{"formula": "(001) Au8V surface", "sg": "I4/mmm, #139", "case": "6.0-Å-thick slab", "xc": "DFT (PBEsol)", "remark": "not the ground state", "net magnetic moment μ [Bohr magnetons per atom]": 0.3}
{"formula": "VO2", "sg": "P-1", "case": "(010) surface, 5.0 Å film", "xc": "DFT (PBEsol)", "net magnetic moment μ [Bohr magnetons per atom]": 0.3}
{"formula": "(100) Fe2HoB2 surface", "sg": "I4/mmm, #139", "case": "3.6-Å-thick slab", "xc": "DFT (PBEsol)", "net magnetic moment μ [Bohr magnetons per atom]": 1.4}
{"formula": "Fe2KSe3", "sg": "Cmcm, #63", "xc": "r2SCAN meta-GGA", "net magnetic moment μ [Bohr magnetons per atom]": 0.8}
{"formula": "nickel(III) phosphate", "sg": "I41md, #109", "xc": "TPSS", "net magnetic moment μ [Bohr magnetons per atom]": 0.2}
{"formula": "MnLaSbO6", "sg": "P312, #149", "xc": "TASK", "net magnetic moment μ [Bohr magnetons per atom]": 0.3}
{"formula": "(311) L12 Pt3Cr surface", "case": "5.8-Å-thick slab", "xc": "vdW-DF-cx", "net magnetic moment μ [Bohr magnetons per atom]": 0.7}
{"formula": "Co2GaGe", "sg": "Fm-3m", "case": "(110) surface, 8.1 Å film", "xc": "HSE06 hybrid DFT", "net magnetic moment μ [Bohr magnetons per atom]": 0.7}
{"formula": "NiCo4", "sg": "Immm, #71", "xc": "r2SCAN meta-GGA", "net magnetic moment μ [Bohr magnetons per atom]": 1.6}
{"formula": "InTiMg4", "sg": "Amm2, #38", "xc": "AM05", "net magnetic moment μ [Bohr magnetons per atom]": 0.2}
{"formula": "(010) Ni3PdCo surface", "sg": "Cm, #8", "case": "3.8-Å-thick slab", "xc": "r2SCAN meta-GGA", "net magnetic moment μ [Bohr magnetons per atom]": 1.0}
{"formula": "Ni5Ge", "sg": "C2/m, #12", "xc": "HSE06 hybrid DFT", "net magnetic moment μ [Bohr magnetons per atom]": 0.5}
{"formula": "MnCoGe", "sg": "P63/mmc", "case": "(10-10) surface, 7.0 Å film", "xc": "HISS", "remark": "doubtful: the cells may be in different spin or electronic states, so their differences needn't come from the stated change", "net magnetic moment μ [Bohr magnetons per atom]": 1.8}
{"formula": "CoFe4Mn4", "sg": "I4/mmm, #139", "xc": "r2SCAN meta-GGA", "net magnetic moment μ [Bohr magnetons per atom]": 1.9}
{"formula": "(100) strontium cobalt tungstate surface", "sg": "I4/m, #87", "case": "5.5-Å-thick slab", "xc": "HISS", "remark": "not the ground state", "net magnetic moment μ [Bohr magnetons per atom]": 0.3}
{"formula": "Ni3Cu4", "sg": "C2/m", "case": "(100) surface, 10.8 Å film", "xc": "DFT (PBEsol)", "net magnetic moment μ [Bohr magnetons per atom]": 0.1}